Computed values

According to GGA-PBEsol, a Se atom occupying an I lattice site in AgI (I4/mmm) ((001)-oriented, in-plane biaxial strain of -0.8%, 1 of 16 sites doped) has a calculated gap between filled and empty levels of 0.000 eV. According to GGA-PBEsol, neutral interstitial Ge in Ge2BiSb3Te8 (Pm) (28-atom supercell) has a calculated gap between filled and empty levels of 0.000 eV.